DFT results

formula  case  method  remark  result
amorphous MoO$_{3}$ with an OH density of 4.1 nm⁻², as a model of native Mo oxide  reaction O-H* + HfCpCl3 → O-HfCl3* + CpH (HfCpCl3 = trichloro(cyclopentadienyl)hafnium), cell footprint 1.46 nm²  optB88-vdW//r2SCAN+rVV10  r2SCAN+rVV10 missed its lab check on barriers; one patch of a glass that a learned potential made  activation barrier from the adsorbed state 1.45 eV; transition-state energy relative to the separated reactants 0.24 eV
gaseous ReO2  name: rhenium dioxide  CCSD(T)//ωB97X-D3(BJ)  not checked against measurements; a ground state's spin is unsure  adiabatic ionisation energy 9.18 eV
pristine rhodium (111) substrate  C atom (bonded to 3 H and Si; one of 3 alike) of intact adsorbed SiMe3Cl, areal coverage of 1.01 per square nanometer  PBEsol ΔSCF on r2SCAN+rVV10 geometries  not checked against measurements; at best metastable, as a reacted form is lower; the hole is probably overscreened in this small cell  C 1s CLS (reference: C bonded to 3 H and Si in gaseous SiMe3Cl, adsorbate-free surface WF added) -0.94 eV
Ta-containing (21-31) twin boundary (TB) in HCP Ru  solute in place of Ru, solute density per area 1.07 nm⁻²  DFT-r2SCAN  -  minimum Ta-Ru internuclear distance 2.53 Å; Ta solute Bader net charge 1.42 e; solute-induced expansion normal to the boundary (relative to the clean boundary) 0.04 Å
gaseous GeBr3  name: tribromogermyl radical  binary-encounter-Bethe (BEB) theory on Hartree-Fock orbitals with an ωB97M-V threshold  not checked against measurements  Maxwellian-averaged ionization rate coefficient at an electron temperature of 2 eV 4.1e-16 m³/s; Maxwellian-averaged ionization rate coefficient at an electron temperature of 3 eV 3.5e-15 m³/s; Maxwellian-averaged ionization rate coefficient at an electron temperature of 5 eV 2.3e-14 m³/s; Maxwellian-averaged ionization rate coefficient at an electron temperature of 10 eV 1.1e-13 m³/s
gas-phase negative ion formation via e⁻ + GaH$_{2}$I → GaH$_{2}$⁻ + I  -  B2GP-PLYP-D3(BJ)//ωB97X-D3(BJ)  not checked against measurements  reaction threshold energy from thermochemistry at 0 K 2.24 eV
bare Mo(110)  C atom (bonded to 3 H and C) of intact adsorbed EtSH, coverage 0.89 per nm²  r2SCAN on r2SCAN+rVV10 geometries  at best metastable, as a reacted form is lower; the hole is probably overscreened in this small cell; a charge-transfer final state, so the main line may lie higher  final-state Bader charge of C, including the core-hole charge -1.10 e; increase in the adsorbate's Bader electron population with the core hole (an overestimate of the charge transfer) 0.49
reaction AsH$_{2}$(SiH$_{3}$)(g) → AsH(SiH$_{3}$)(g) + H(g)  -  ωB97M-V//ωB97X-D3(BJ)  not checked against measurements  D_0 3.08 eV
gas-phase reaction SbH2Me → SbH + CH4  -  PBE0-D3(BJ)  -  magnitude of the imaginary vibrational frequency at the first-order saddle point 1202 cm^-1; breaking Sb-H bond length in the transition state 1.770 Å; breaking Sb-C bond length in the transition state 2.427 Å; internuclear distance of the partially formed C-H bond in the activated complex 1.463 Å
the gas-phase dissociation RhH2Cl⁻ → RhH2 + Cl⁻  -  ωB97M-V//ωB97X-D3(BJ)  not checked against measurements  ΔE$_{diss}$(0 K) 1.94 eV
H-terminated Si(001)-(2×1)  reaction H* + H* → H2(g) (recombinative desorption) at neighbouring atoms of two dimers in one row (Si-H and Sn-H), cell cross-section 2.36 nm² parallel to the surface  r2SCAN+rVV10  -  ΔE$_{ZPE}$ of activation -0.05 eV; change in zero-point energy on reaction to the separated products -0.13 eV
hydroxylated monoclinic HfO2(001), with 7.6 bridging OH per nm²  band of the O-H stretch of hydrogen-bonded OH bonded to two Hf (the higher in wavenumber of 2 such; one mode per cell) at the reacting site after the step O-H* + HfCl4 → O-HfCl3* + HCl, 1.1 nm² cell  r2SCAN+rVV10  such values missed their lab check in r2SCAN+rVV10; the product may have lower forms  harmonic vibrational wavenumber ν̃ 3536 cm^-1; harmonic freq. (deuterated, H → D) 2573 cm^-1
alpha-quartz silica  F at an interstitial site ($\mathrm{F_{i}}$), dopant-favourable growth limit, μ_F − μ_F(elemental) = -2.55 eV  r2SCAN with HSE06 band edges  a lower state may be missing; not checked against measurements  energy of formation for net charge 0 with the electron chemical potential at the VBM 3.26 eV; energy of formation for net charge -1 with the electron chemical potential at the VBM 5.42 eV; defect formation enthalpy with the Fermi energy at midgap 1.53 eV
O_i in a-In-Ga-Zn-O (In:Ga:Zn = 2:1:3)  charge -2, as an oxide ion, with O bonded to In at 2.08 Å, In at 2.09 Å, In at 2.19 Å  DFT-r2SCAN  a learned potential made the glass  highest harmonic wavenumber of the defect with the host atoms frozen 620 cm^-1; atoms-in-molecules (AIM) charge on that oxygen atom -1.29 e
dissociation step *CH$_{3}$N(CH)CH$_{2}$ → *CH$_{3}$NCH + *CH$_{2}$ on the (110) facet of IrAl terminated by both Al and Ir  -  optB88-vdW//rev-vdW-DF2  the same calculation in rev-vdW-DF2 missed its lab check  activation energy from the adsorbed reactant 1.09 eV
O-covered Ir(111) (0.25 ML, fcc sites, 2×2)  surface Ir atom (bonded to 9 Ir, and to N of the adsorbate; 1.0 Å below the adsorbate-free surface's top heavy atom; one of 2 alike) beside intact adsorbed Hf(NMe2)4, areal coverage of 0.98 per square nanometer  r2SCAN on r2SCAN+rVV10 geometries  -  Bader effective charge of iridium in the ground state 0.16 e; final-state Bader charge of Ir, including the core-hole charge -0.01 e
dissociative electron attachment to gas-phase WH yielding H⁻ and W  -  ωB97M-V//ωB97X-D3(BJ)  not checked against measurements; a ground state's spin is unsure  reaction threshold energy from thermochemistry at 0 K 2.11 eV
the aqueous cleavage of the Si-N bond of Si(NHSiH3)2(NH2)-NHSiH3 (a cluster model of silicon nitride) by F⁻  3 further explicit waters, etchant at 1 mol/L, associative path  LC-ωPBE-D3(BJ)/SMD//B3LYP-D4  this method missed its lab check  free energy of the product complex with respect to the isolated reactants at 25 °C 11.4 kJ/mol
amorphous WO$_{3}$ with 4.1 OH/nm² (model of the native oxide on W)  reaction O-H* + Ru(EtCp)2 → O-Ru(EtCp)* + EtCpH (Ru(EtCp)2 = bis(ethylcyclopentadienyl)ruthenium) at a full inhibitor layer of (dimethylamino)trimethylsilane (bound by SiMe3(NMe2) + H* → SiC3H9* + C2H7N; 2.7 per nm²), cell footprint 1.46 nm²  r2SCAN+rVV10  not checked against measurements; one patch of a glass that a learned potential made  reaction energy with the products still adsorbed, referenced to the separated reactants 2.40 eV; energy of the separated products relative to the separated reactants 3.22 eV
rocksalt MgO/CaO (110) superlattice  fully relaxed P4/mmm cell, repeat of 1 + 1 cation layers  DFT-PBEsol  not checked against measurements  min. optical phonon freq. at Γ (8 atoms/cell, no NAC) 116 cm^-1; max. optical phonon freq. at Γ (8-atom cell, no NAC) 500 cm^-1
reaction Co(CO)2* → Co(CO)* + CO* on Co/Si-terminated CoSi(100) precovered with 8.5 SiCl per nm²  1.17 nm² of surface per periodic cell  harmonic transition-state theory on RPBE//rev-vdW-DF2  the layer rearranges into a higher form than its reference, and a lower one may exist; the search may have missed a lower arrangement of the layer; only an estimate, as no saddle converged  base-10 logarithm of the forward reaction rate constant in s⁻¹ at 200 °C 12.2; base-10 logarithm of the forward reaction rate constant in s⁻¹ at 300 °C 12.4; base-10 logarithm of the forward reaction rate constant in s⁻¹ at 400 °C 12.5; lg(k$_{rev}$/s⁻¹) at 300 °C, site-normalised, unit coverages 3.2
a-InGaZnO$_{4}$ model prepared by cooling at 3 K/ps  In atom (bonded to 6 O; 3.19 Å from the defect) at interstitial H (charge -1; as H on metal; nearest metals Ga at 1.6 Å, Zn at 1.8 Å, Zn at 2.5 Å, Ga at 2.6 Å and Zn at 2.7 Å)  DFT-r2SCAN  not checked against measurements; a learned potential made the glass; usually not the lowest form at this charge; without the cell's charged background, about 0.2 eV higher per unit of positive charge; with the core hole its sign may differ  initial-state chemical shift of the In 1s binding energy from its mean in the defect-free film -0.21 eV; In 1s BE shift (initial state only, same atom, defective minus pristine) -0.02 eV
O(2×1)/W(110) with threefold-hollow adsorption at θ_O = 0.5  surface W atom (bonded to 14 W; 3.4 Å below the surface's top heavy atom; one of 16 alike)  RPBE ΔSCF on r2SCAN+rVV10 geometries  its lab check passed, but had no case like this  BE(W 4f7/2) relative to the Fermi edge with single-line experimental calibration 31.40 eV; ΔBE(W 4f7/2) vs. the substrate peak 0.01 eV
In-Ga-Zn oxide (amorphous, 2:2:1 metal atomic ratio)  O atom (bonded to 2 In and 1 Ga at 1.95 to 2.13 Å), melt-quench model no. 8, without defects  LAK on r2SCAN geometries  such values missed their lab check; a learned potential made the glass  ¹⁷O quadrupole coupling C_Q (eQV_zz/h) 2.88 MHz